First-principles data

## InGaZnO4 in a low-density amorphous state at 5.53 g/cm³, O atom (bonded to 1 In and 2 Ga; 3.63 Å from the defect) at interstitial H (charge -1; as a hydroxyl; nearest metals In at 2.6 Å, Ga at 2.6 Å, Ga at 3.1 Å, In at 3.3 Å and Ga at 3.4 Å)
LAK on r²SCAN geometries results
remark: such values missed their lab check; a learned potential made the glass; metals trap two of the electrons, and in HSE06 such forms are almost never as stable as charge +1
¹⁷O C_Q: 4.65 MHz